Simulation summary

Calculations on C₄F₆ [#166] with HSE06+D3 (remark: doubtful: two programs disagree under rVV10) yield a unit-cell parameter a of 7.750 angstrom and a lattice constant c of 8.021 angstrom.

Calculations on Bi2Si3O9 [P63/m] with DFT (r2SCAN) yield a theoretical bandgap of 4.21 eV.

Calculations on SnZn₅Te₆ [#156] with GLLB-SC yield a directionally averaged hole effective mass (harmonic mean) of 0.375 m₀.

With DFT (LDA), we obtain for PuCoC₂ [#38] ((001) biaxial strain, ε = +1.5%) a density of states N(E) averaged over approximately E_F ± 0.2 eV of 1.880 states/eV per atom, a ⟨v_F⟩ of 0.807 10⁵ m/s, a spin polarization around the Fermi energy of 85.22 % and a largest on-site spin moment of 4.695 Bohr magnetons.

Calculations on Pb4Mg2Se5Te [P-3m1] (-1.2% biaxial strain in the (11-20) plane) with PET-OMAD-S (machine-learned potential) yield a strain energy per atom of 2.092 meV atom⁻¹ and a direction-averaged in-plane stress σ_ip (positive for tension) of -1.071 GPa.

With HISS, we obtain for NiAgPd₂In₂ [#156] ((11-20) biaxial strain, ε = -1%) a density of states N(E) averaged over approximately E_F ± 0.2 eV of 0.301 states/eV per atom, a strain energy per atom of 1.741 meV atom⁻¹ and a direction-averaged in-plane stress σ_ip (positive for tension) of -2.071 GPa.

With DFT-PBEsol, we obtain for K₃SiTe₃ [#12] a Θ_D (elastic) of 162.3 K.

With PET-OMAD-S (machine-learned potential), we obtain for ordered Hf₀.₅Zr₁.₅MoSi₂ [#38] ((001) biaxial strain, ε = +2%) a volume of 17.1 Å³/atom.

With GFN1-xTB (tight binding), we obtain for Pd₇Al [#139] ((001) biaxial strain, ε = -1.6%) a strain energy per atom of 1.910 meV atom⁻¹ and a direction-averaged in-plane stress σ_ip (positive for tension) of -1.946 GPa.

With DFT-PBEsol, we obtain for Ni₆Al₅Sn [#65] a Θ_D (elastic) of 446.5 K.

Calculations on Sc₅YN₆ [#123] with DFT-PBEsol yield a stiffness matrix element C44 of 156.3 GPa, a Poisson's ratio (Hill) of 0.195, a polycrystalline P-wave velocity of 9.309 km/s, a polycrystalline shear wave velocity of 5.733 km/s and a Θ_D (elastic) of 828.0 K.

Calculations on C₂H₆IP [#61] with r2SCAN+D3(BJ) (remark: doubtful) yield a directionally averaged hole effective mass (harmonic mean) of 6.867 m₀.